DFT results

Calculations on the Li-Mn-Ag compound LiMnAg (P4/nmm) with r²SCAN yield a shear modulus G of 18 GPa and an E-modulus of 47.6 GPa.
Calculations on the Fe-Co-Ni compound FeCoNi6 (Fm-3m) with r²SCAN yield a shear modulus G of 104 GPa and an E-modulus of 269 GPa.
Calculations on Lu3Cu6ScIn2O12 (P-31m) with r2SCAN+U yield a shear modulus G of 39 GPa and an E-modulus of 107 GPa.
Calculations on YMg(CN2)N (R3m) with r²SCAN yield a shear modulus G of 30 GPa and an E-modulus of 84 GPa.
Calculations on the Ti-Ir-Zn compound TiIr2Zn (Fm-3m) with r²SCAN yield a shear modulus G of 119 GPa and an E-modulus of 308 GPa.
With r2SCAN+U, we obtain for the barium yttrium cobalt oxide Ba2YCoO5 (P2_1/c) a shear modulus G of 40 GPa and an E-modulus of 104 GPa.
With r²SCAN, we obtain for the sodium copper aluminum telluride NaCuAl2Te4 (C2/m) a shear modulus G of 11 GPa and an E-modulus of 28 GPa.
Calculations on monoclinic LiBO2 with r²SCAN yield a shear modulus G of 37 GPa and an E-modulus of 92 GPa.
Calculations on LiCuO (I4/mmm) with r2SCAN+U yield a shear modulus G of 34 GPa and an E-modulus of 90 GPa.
With r²SCAN, we obtain for Y3O4F (C2/c) a shear modulus G of 60 GPa and an E-modulus of 152 GPa.
Calculations on the lutetium zirconium sulfide Lu2ZrS5 (C2/m) with r2SCAN+rVV10 yield a shear modulus G of 30 GPa and an E-modulus of 75 GPa.
With PBEsol, we obtain for the scandium zirconium nitride ScZr2N3 (P-3m1) a shear modulus G of 169 GPa and an E-modulus of 414 GPa.
With r²SCAN, we obtain for KCaCrO4F (P21/c) a shear modulus G of 14 GPa and an E-modulus of 38 GPa.
Calculations on LiLa2Lu5Pd4 (P4/mmm) with r²SCAN yield a shear modulus G of 28 GPa and an E-modulus of 71 GPa.
With r²SCAN, we obtain for the potassium scandium indium sulfide KSc2InS4 (P2/m) a shear modulus G of 34 GPa and an E-modulus of 83 GPa.
With r2SCAN+rVV10, we obtain for Mg(OH)Br (P-3m1) a shear modulus G of 19 GPa and an E-modulus of 48 GPa.
Calculations on the Re-Al compound Re5Al3 (P4/nmm) with r²SCAN yield a shear modulus G of 153 GPa and an E-modulus of 385 GPa.
Calculations on La3Pd8Sb4 (Fm-3m) with r²SCAN yield a shear modulus G of 25 GPa and an E-modulus of 70 GPa.
Calculations on YSb3Se6 (P21/m) with r²SCAN yield a shear modulus G of 13 GPa and an E-modulus of 33 GPa.
Calculations on Ga3OCl5 (P-1) with r2SCAN+rVV10 yield a shear modulus G of 7 GPa and an E-modulus of 18 GPa.
With r²SCAN, we obtain for Pd2CuSn (P4/mmm) a shear modulus G of 50 GPa and an E-modulus of 135 GPa.
With r2SCAN+rVV10, we obtain for CuMgHg2GaTe5 (C222_1) a shear modulus G of 17 GPa and an E-modulus of 45 GPa.
With r²SCAN, we obtain for Ca3MoN3 (P63/m) a shear modulus G of 27 GPa and an E-modulus of 70 GPa.
Calculations on the strontium iridium oxide SrIr2O6 (P-31m) with r²SCAN yield a shear modulus G of 41 GPa and an E-modulus of 109 GPa.